When FeS6F2 (P-1) (alternating spin-up and spin-down (001) planes) is calculated with r2SCAN+rVV10, the theoretical density is 2.881 g/cc and the mean nearest-neighbor separation is 1.999 Å.
When Mg2Ta2O7 (C2/m) is calculated with HSE06, the average distance from the Mg site to its 6 nearest neighbors is 2.155 Å.